Task: estimate the r2SCAN+rVV10 result for a Ge adatom on Pt(100).
Answer: d$_{min}$(adatom–Pt) at the saddle point of the lowest-energy hopping path 2.35 Å, saddle-point height over the outermost atom of the clean surface, lowest-energy hopping path 1.96 Å, Bader charge at the transition state of the lowest-barrier hop 0.69 e and adatom local spin magnetic moment, magnitude, by Hirshfeld analysis at the saddle of the minimum-barrier hop 0.00 Bohr magnetons